Calculations on tetragonal Sr₂HfS₄ [I4/mmm, #139] with DFT (PBEsol) (remark: doubtful) yield an ε_∞ (isotropic average) of 7.447 and a polarization-averaged long-wavelength refractive index of 2.729.

Calculations on monoclinic CdZn₂SSe₂ [Cm, #8] (+2% uniaxial strain along [100]) with DFT (PBEsol) (remark: doubtful) yield an ε_∞ (isotropic average) of 7.228 and a polarization-averaged long-wavelength refractive index of 2.688.

With r2SCAN meta-GGA, we obtain for rhombohedral Sr₂ScNbO₆ [R-3, #148] (on the lattice of Sr2ScBiO6) an ε_∞ (isotropic average) of 4.512, a polarization-averaged long-wavelength refractive index of 2.124 and a linear birefringence (e-ray index minus o-ray index) of -0.019.

With DFT (PBEsol), we obtain for Sr2SnO2SeS [Cm] an ε_∞ (isotropic average) of 5.653 and a polarization-averaged long-wavelength refractive index of 2.378.

With r2SCAN+D3(BJ), we obtain for monoclinic InGaAl₂Sb₄ [Cm, #8] (remark: doubtful) an ε_∞ (isotropic average) of 12.43 and a polarization-averaged long-wavelength refractive index of 3.525.

Calculations on Rb2SrSn2Se4 [C2/m] with r2SCAN meta-GGA (remark: doubtful) yield an ε_∞ (isotropic average) of 6.426 and a polarization-averaged long-wavelength refractive index of 2.535.

With r2SCAN+D3(BJ), we obtain for tetragonal CsKNaH₂F [I4mm, #107] an ε_∞ (isotropic average) of 2.462, a polarization-averaged long-wavelength refractive index of 1.569 and a linear birefringence (e-ray index minus o-ray index) of 0.006.

Calculations on tetragonal Ba₂ScO₃F [P4/nmm, #129] (on the lattice of Ba2YO3F) with r2SCAN+D3(BJ)-ATM yield an ε_∞ (isotropic average) of 3.496, a polarization-averaged long-wavelength refractive index of 1.870 and a linear birefringence (e-ray index minus o-ray index) of -0.057.